Simulation summary

According to DFT-PBEsol, NbW$_{3}$ (No. 123) (remark: without LO-TO splitting) has a highest phonon wavenumber at q = 0 (without LO–TO splitting) of 262 cm⁻¹.

According to DFT-r2SCAN, CsCuS (No. 194) (remark: without LO-TO splitting) has a highest phonon wavenumber at q = 0 (without LO–TO splitting) of 221 cm⁻¹.

According to rVV10, TiMo$_{3}$Se$_{2}$Te$_{6}$ (No. 156) (-2% uniaxial strain along [1-100]) (remark: without LO-TO splitting) has a highest phonon wavenumber at q = 0 (without LO–TO splitting) of 302 cm⁻¹.

At the DFT-PBEsol level, NbCu2 (I4/mmm) (remark: without LO-TO splitting) shows a highest phonon wavenumber at q = 0 (without LO–TO splitting) of 230 cm⁻¹.

According to r2SCAN+D3(BJ), NaLiSc$_{2}$Te$_{4}$ (No. 82) (remark: without LO-TO splitting) has a highest phonon wavenumber at q = 0 (without LO–TO splitting) of 271 cm⁻¹.

According to DFT-PBEsol, Sr3Sc2O5S (P4/mmm) (+0.75% biaxial strain in the (001) plane) (remark: without LO-TO splitting) has a highest phonon wavenumber at q = 0 (without LO–TO splitting) of 734 cm⁻¹.

At the DFT-PBEsol level, ScIn$_{4}$GaN$_{6}$ (No. 12) (remark: without LO-TO splitting) shows a highest phonon wavenumber at q = 0 (without LO–TO splitting) of 593 cm⁻¹.

According to DFT-PBEsol, PtCu$_{4}$ (No. 87) (remark: without LO-TO splitting) has a highest phonon wavenumber at q = 0 (without LO–TO splitting) of 229 cm⁻¹.